Calculated properties

Formula	Symmetry	System	Method	Ir isomer shift δ (vs. Ir metal) [mm/s]
Y$_6$IrCu$_5$	Cmmm	193Ir Mössbauer spectroscopy	r2SCAN	2.06
TaIrSe$_4$	Cm	193Ir Mössbauer spectroscopy	r2SCAN+rVV10	-0.62
Ir$_3$Zn$_4$	P6$_3$/m	193Ir Mössbauer spectroscopy	r2SCAN	-0.41
Y2IrPtAl4	Amm2	193Ir Mössbauer spectrum	r2SCAN	1.06
CaNiIr$_2$Al$_4$	R$\bar{3}$m	193Ir Mössbauer spectroscopy	r2SCAN	0.88
Ti$_4$IrSb$_2$	I4/mcm	193Ir Mössbauer spectroscopy	r2SCAN	2.44
IrCu$_2$Zn$_6$	P$\bar{3}$m1	193Ir Mössbauer spectroscopy	r2SCAN	-0.67
Sr$_4$IrPd	C2/c	193Ir Mössbauer spectroscopy	r2SCAN	1.80